DFT results

According to r2SCAN meta-GGA, TlBa6Zr6SbO21 in R-3 has a ρ_calc of 6.60 g/cm³, an energy relative to the most stable decomposition products of -2 meV atom⁻¹ and an E_coh of 6.45 eV atom⁻¹. At the r2SCAN meta-GGA level, BaPd4Sb4 in I4/m shows a total magnetic moment per atom of 0.0 μB/atom. According to r2SCAN+U, FeAl3O6 (iron aluminum oxide) in R3 (temperature: 300, grain: 20) has a four-phonon contribution to the total scattering rate of heat-carrying phonons at 300 K (BTE, r2SCAN+U) of 2.6 % and a phonon mean free path at 50% cumulative lattice thermal conductivity at 300 K (BTE, r2SCAN+U) of 68.6 nm. According to r2SCAN meta-GGA, LiGa4GeO8 in F-43m has a spin polarization P of the electric current (P < 0 for minority spin) of 0.00 %, a lowest plasma frequency ω_p along any direction of 2.45 eV, an intraband plasma frequency maximised over crystal directions of 2.45 eV, a ρλ of 38.8 10⁻¹⁶ Ω m², a (ρλ)_min (best transport axis) of 38.8 10⁻¹⁶ Ω m² and a resistivity scaling figure of merit ρ_0 × λ (worst axis) of 38.8 10⁻¹⁶ Ω m².